Task: estimate the DFT (PBE) result for Mg8Ni4B in No. 227.
Answer: lattice parameter a 11.91 Å

Q: What does DFT (PBE) give for CrTaO4 in Cmmm?
A: The lattice parameter a is 6.519 Å, the b lattice parameter is 6.640 Å, the unit-cell parameter c is 3.074 Å, the crystal density is 7.411 g cm⁻³ and the average nearest-neighbor distance is 1.996 Å.

Q: What does DFT (r2SCAN) give for Ru?
A: The lattice parameter a is 2.709 Å, the unit-cell parameter c is 4.264 Å, the crystal density is 12.39 g cm⁻³ and the average nearest-neighbor distance is 2.644 Å.
Experiment gives it a = 2.71 Å (surface lattice constant of (0001)) and a density of 12.37 g/cm³ (hcp).

Task: estimate the DFT (PBE) result for La2MoN2O2 in No. 187 (pressurized to 10 GPa).
Answer: lattice parameter a 3.450 Å, unit-cell parameter c 9.820 Å, crystal density 7.115 g cm⁻³, average nearest-neighbor distance 2.194 Å, smallest first-neighbour distance of oxygen 2.059 Å and maximum first-shell O–neighbour separation r_max 2.059 Å